Simulation summary

ZrAlLaO5 (space group Pbam, no. 55) | DFT-r2SCAN | formation enthalpy -3.53 eV atom⁻¹
CoTa4C2 (space group Cmcm, no. 63) | DFT-r2SCAN | formation enthalpy -0.55 eV atom⁻¹
RhInSrO4 (space group Pmc21, no. 26) | DFT-r2SCAN | formation enthalpy -1.90 eV atom⁻¹
Nb3Zr6C2N7 (space group P-6m2, no. 187) | DFT-r2SCAN | formation enthalpy -1.54 eV atom⁻¹
Mg5SrGe3 (space group P63/mmc, no. 194) | DFT-r2SCAN | formation enthalpy -0.18 eV atom⁻¹
SnBi2O4 (space group P1, no. 1) | r²SCAN+rVV10 | formation enthalpy -1.43 eV atom⁻¹
PuCuHg (space group Imma) | DFT-r2SCAN | formation enthalpy -0.09 eV atom⁻¹
P2O5 (space group C2/m, no. 12) | r²SCAN+rVV10 | formation enthalpy -2.13 eV atom⁻¹ [experiment: P4O10 (phase not stated): formation enthalpy -713.2 kcal/mol (298 K, relative to white phosphorus)]
AlCo4Fe2Ge (space group R-3m, no. 166) | DFT-r2SCAN | formation enthalpy -0.32 eV atom⁻¹
AgNaSiF6 (space group P21/c, no. 14) | DFT-r2SCAN | formation enthalpy -2.90 eV atom⁻¹
Co3V11 (space group P6/mmm, no. 191) | DFT-r2SCAN | formation enthalpy -0.01 eV atom⁻¹
WInO3 (space group P-1, no. 2) | r²SCAN+rVV10 | formation enthalpy -1.91 eV atom⁻¹